Calculated properties

Calculations on In substituting for Mo (site 1 of 3) in V3Mo5N8 (P-6m2) (20% In) with DFT (PBEsol) yield a DOS near EF (about ±0.4 eV) of 0.457 states/eV per atom, a spin polarization near the Fermi level of 7.53 %, a net spin magnetic moment per cell of 0.839 μB and a maximum spin magnetic moment on a single atom of 0.535 μB.
With vdW-DF, we obtain for a neutral Ba vacancy in LiBaBi (P4/nmm) (24-atom cell, from the pure elements) (remark: doubtful: it includes the strain energy of another functional's geometry) a defect formation enthalpy ΔHf of 3.05 eV.